Formula, Space group, System, Method, Result, lab value
As2CuMg2O8, P-1, "(001)-oriented surface, 18.6 Å film", HSE06, ionisation energy 8.80 eV, -
Ge2Mo, P6222, "(0001)-oriented surface, 6.7 Å film", MS0, calculated bandgap energy 0.00 eV, "bulk Ge2Mo (phase not stated): band gap 0 eV (metallic, no gap)"